Computed values

When a Ge dopant on a Sc site in Al$_{3}$Sc (Pm$\bar{3}$m, #221) (chemical-potential range limited by precipitation of the pure elements or by vacancies forming spontaneously, without other compounds as competing phases) is calculated with PBEsol on r2SCAN geometries (remark: not checked against measurements), the solution energy of Ge under Al-rich conditions, relative to bulk Ge is 1.19 eV and the solution energy of Ge under Sc-rich conditions, relative to bulk Ge is 3.09 eV.

We ran ωB97X-D3(BJ) on the gas-phase formation of Rh(SiH₃)Cl₂ and SiH₃Cl from RhCl₃ and Si₂H₆ by silylation and found that its interatomic distance of the second reactant's Si–Si bond involved in the reaction is 2.33 Å, its Si–Si Mayer BO (reacting bond of reactant 2) is 0.95 and its reaction-site Si charge in the second reactant from Hirshfeld population analysis is 0.2 e.